formula  system  functional  Mg z-coordinate relative to the top atoms of the clean slab (positive towards vacuum) [Å]  shift of Mg from its lattice site [Å]  nearest Mg–Si separation [Å]  nearest Mg–Sc separation [Å]  Mg Bader charge [e]  largest atomic displacement in the host lattice [Å]
Mg in place of one Si atom 2.1 Å below the Sc-terminated ScSi(010) surface  axes c < a < b  rev-vdW-DF2  -2.08  0.01  2.61  2.85  0.31  0.15